First-principles data

gas-phase RuOF<sub>4</sub> + GeH<sub>4</sub> ligand-exchange product complex before dissociation into RuH(O)F<sub>3</sub> and GeH<sub>3</sub>F, singlet state | r²SCAN-D4//ωB97X-D3(BJ) (ωB97X-V for some structures) (remark: not checked against measurements) | relative enthalpy at 298 K (vs. separated reactants) -105.7 kJ/mol
clean α-Al<sub>2</sub>O<sub>3</sub>(0001) slab, surface O atom (bonded to 3 Al, and to Si of the adsorbate; 0.1 Å below the adsorbate-free surface's top heavy atom; one of 2 alike) beside the adsorbed product of the step SiH3* → SiH2* + H* (earlier: SiH3(NiPr2) dissociates at its bond to NiPr2), adsorbate coverage of 0.73 per nm² | r²SCAN on r²SCAN+rVV10 geometries (remark: the product may have lower forms) | O Bader charge (ground state) -1.68 e | Bader charge of O with the core hole (hole charge included) -0.98 e | range of initial-state O 1s core-level shifts among like atoms (max − min) 0.35 eV
underdense amorphous InGaZnO<sub>4</sub> of density 4.75 g/cm³, O vacancy holding one H (charge 0; as H on metal; the missing O was bonded to 2 In and 1 Zn; nearest metals In at 2.1 Å, Zn at 2.5 Å, In at 2.5 Å, Zn at 2.6 Å and Zn at 3.7 Å) | r2SCAN meta-GGA (remark: not checked against measurements; a learned potential made the glass; this form is never the stable one in HSE06) | standard deviation of the complete electron paramagnetic resonance line shape from hyperfine coupling to indium, gallium and hydrogen nuclei 766.7 mT | rms width of the whole ESR spectrum from In, Ga and H hyperfine coupling with the dominant nucleus omitted 13.5 mT | effective fraction of the ~170-atom cell over which the spin is delocalised (participation ratio) 0.020
isolated Pd adatom at the B-type step (triangular microfacet) on Rh(111) | transition-state theory on r²SCAN+rVV10 with PBEsol's prefactor (remark: this method missed its lab check on barriers; the slab's magnetism may be an artefact; only a scale, as the barrier is under 3 kT) | single-path rate of terrace migration by hopping at 400 °C 1.4e+11 s⁻¹
amorphous Si<sub>28</sub>B<sub>6</sub>P<sub>4</sub>O<sub>75</sub> (BPSG, 3 B : 2 P : 14 Si), reaction P-O + HCl → P-Cl + H-O of one molecule with one P-O bond, for cleavage of one typical 1.56 Å bond between the P under attack (bound to 4 O) and the departing O (bound to 1 P and 1 Si, bond angle 138°) | PBE0-D3(BJ) on r²SCAN+rVV10 geometries (remark: the glass is a bond-switching model) | theoretical band gap E<sub>g</sub> at Γ of the pristine host (no molecule present) 7.73 eV | theoretical HOMO–LUMO gap of the reactant-complex cell at Γ 7.73 eV | theoretical Γ-point band gap of the cell at the transition state 5.84 eV | theoretical HOMO–LUMO gap of the product cell at Γ 7.74 eV
amorphous indium-zinc oxide (1:1 In:Zn), Zn atom (bonded to 4 O; 2.49 Å from the defect) at interstitial H (charge +1; as a hydroxyl; nearest metals Zn at 2.5 Å, Zn at 2.5 Å, In at 2.7 Å, In at 3.0 Å and In at 3.0 Å) | r2SCAN meta-GGA (remark: such values missed their lab check; a learned potential made the glass) | ⁶⁷Zn C_Q -16.0 MHz | η<sub>Q</sub> 0.59
pristine (110) facet of W, ordered monolayer of the carboxylic acid C12H25NO2 (R-COOH → RCOO* + ½ H2, R = 11-aminoundecyl), packing density 4.04 molecules/nm², 2 per supercell | rev-vdW-DF2 (remark: this kind of calculation missed its lab check; such tilts were far too large; a carboxylate has bent over, and binds through its carbon too) | avg. tail tilt vs. surface normal 42.5 deg
encounter complex in the gas-phase protolytic reaction of Sc(OH)Cl<sub>2</sub> with H<sub>2</sub>O yielding Sc(OH)<sub>2</sub>Cl and HCl, singlet state | PW6B95-D3(BJ)//ωB97X-D3(BJ) (remark: not checked against measurements) | relative enthalpy at 298 K (vs. separated reactants) -105.7 kJ/mol
3C-carborundum, interstitial N atom (N<sub>i</sub>), overall spin moment 1 μB when the defect charge is 0, 0 μB when it is -1 | r2SCAN meta-GGA (remark: the carrier changes its orbital on the way; one charge would lose its carrier to a band; from an extrapolated curve; such barriers missed their lab check, and real ones can be far lower) | non-radiative electron-capture barrier by Marcus theory, starting from charge state 0 0.25 eV | Marcus barrier height for hole trapping at the defect with charge -1 0.27 eV
the reaction acac* → CH3C(O)CC(CH3)O* + H* on Co/Si-terminated CoSi2(110), acac: acetylacetonate | harmonic transition-state theory on r²SCAN+rVV10//rev-vdW-DF2 (remark: the same calculation in rev-vdW-DF2 missed its lab check on barriers; the surface itself rearranges) | log10 k<sub>b</sub> (s⁻¹ per site, unit coverages) at 300 °C 8.6
the reaction NiCp(NO)* → Ni(Cp)* + NO* on Si-terminated NiSi2(111) precovered with 5.2 I per nm², 1.15 nm² cell | optB88-vdW//rev-vdW-DF2 (remark: the same calculation in rev-vdW-DF2 missed its lab check on clean surfaces' barriers; it binds differently on the clean surface) | E<sub>TS</sub>(covered) − E<sub>TS</sub>(clean), both relative to the gas phase 0.82 eV
reactant complex of the gas-phase reaction Ru(C2H5)Cp(CO)2 + Si(CH3)(OSiH3)3 → Ru(CH3)Cp(CO)2 + Si(OSiH3)3(CH2CH3), singlet; second reactant: a molecular model of a methyl; surface modeled: a low-k organosilicate | r²SCAN-D4//ωB97X-D3(BJ) (remark: not checked against measurements) | relative enthalpy at 298 K (vs. separated reactants) -22.9 kJ/mol